Computed values

RPBE//r2SCAN+rVV10 gives the reaction RuO3(OH)* + H2 → (RuO3(OH)·H2)* (with its H-H bond parted) on TiN(111), with a full layer of O in the places of the next N, and H on one O in three, carrying the product of O-H* + RuO4 → O* and (RuO4·H)* (0.93 nm² surface unit cell) (remark: not checked against measurements; other bonds change too; the path was followed in a higher electronic state; the reference surface relaxed to a lower form) an energy of the transition state with respect to the separated reactants of 1.08 eV.